According to optB86b-vdW, NaTiNBr in R3m (+3% biaxial strain parallel to (0001), zero out-of-plane strain) (remark: doubtful: the smearing may have much effect on the result) has a net magnetization of 0.25 Bohr magnetons per atom.
At the PBE+U level, Pb4FeRuTa2O12 in I4/mmm shows a mean density of states in a window of roughly ±0.4 eV centred on EF of 0.174 states/eV per atom, an electron spin polarization in an energy window around EF of -67.30 % and a largest atomic spin magnetic moment of 4.028 μB.
At the PET-OMat-S+D3(BJ) (machine-learned potential) level, 2H-indium(III) arsenide (-1% equibiaxial strain in (0001)) shows a minimum optical phonon frequency ω_min at the Γ point (imaginary modes negative) of 35.40 1/cm.
According to PBEsol, niobium phosphide in P6_3/mmc (NiAs-type before relaxation) has a cell volume per atom of 15.5 Å3/atom.
According to LDA, HfSiGeO6 in P2 has a cell volume per atom of 17.7 Å3/atom.
At the PBEsol level, ZrSi5C4Ge2 in R3 shows a formation energy per atom of 0.05 eV/atom.
According to SevenNet-0 (machine-learned potential), Li2NbBiO6 in R3 (-3% biaxial strain parallel to (0001), zero out-of-plane strain) has a strain energy Es of 15.03 meV per atom and an average of the two in-plane principal stresses (tension taken as positive) of -6.785 GPa.
According to PBE, Na2MnSnTe4 in Cm (shear strain of +1.8% between the [010] and [100] directions) has a net magnetization of 0.44 Bohr magnetons per atom.
According to LDA, PtPd2NiSi4 in Pm (-1% equibiaxial strain in (001)) has a longest center-to-vertex distance in the Pd coordination polyhedron of 2.832 Å and a strain perpendicular to the (001) plane of 1.140 %.
According to r2SCAN, Hf4C3N in Pm-3m has a formation energy per atom of -1.45 eV/atom.
At the PBE level, tantalum metal in Im-3m shows a bulk modulus K of 196 GPa. As measured, it has a bulk modulus of 190 GPa (adiabatic).
According to PBE+SOC, Ga3N2Sb in P3m1 (remark: doubtful: it includes the strain energy of another functional's geometry) has a formation energy per atom of -0.27 eV/atom.
According to r2SCAN, HgVF4 in I41md has a largest atomic spin magnetic moment of 1.930 μB.
At the r2SCAN level, Ba2TiSnO6 in P4/mmm (+2.4% uniaxial strain along [001]) shows a cell volume per atom of 13.6 Å3/atom.
At the SevenNet-0 (machine-learned potential) level, Pd4B3 in C2/c shows a G_VRH of 35.37 GPa, an isotropic Young's modulus in the Voigt–Reuss–Hill (VRH) scheme of 99.34 GPa, a Poisson's ratio (Hill) of 0.404, a longitudinal wave velocity of the polycrystalline aggregate of 4.825 km/s, a polycrystalline transverse sound velocity of 1.933 km/s and a Debye temperature from elastic constants of 289.0 K.
At the PBEsol level, ordered W0.5Mo0.5O3 in Amm2 (at a pressure of 4.5 GPa) shows a theoretical lowest direct band-gap energy E_dir of 1.323 eV.
According to PBEsol, Fe6AlPN2 in I-42m has a theoretical E_gap of 0.00 eV.
At the PBE level, SnGeS4 in I-4 (+2.4% uniaxial strain along [100], other dimensions held) shows a me* of 0.39 mₑ.
According to PBEsol, CrFe4 in C2/m (+1.2% uniaxial strain along [001]) (remark: doubtful) has a cell volume per atom of 11.0 Å3/atom.
At the r2SCAN+rVV10 level, Ge9Si in I-4m2 (remark: doubtful: it includes the strain energy of another functional's geometry) shows a formation energy per atom of 0.01 eV/atom.
At the HSE06@PBE level, a two-dimensional structure of SnSSe shows a theoretical lowest direct band-gap energy E_dir of 1.593 eV.
At the LDA level, Ge2Sc2O5 in P-3m1 shows a theoretical lowest direct band-gap energy E_dir of 0.850 eV.
At the mBJ level, Al2NP in R3m shows a theoretical lowest direct band-gap energy E_dir of 0.394 eV.
At the PBE level, ordered Y3Sc0.5Ga0.5N4 in C2/m shows a formation energy per atom of -1.47 eV/atom.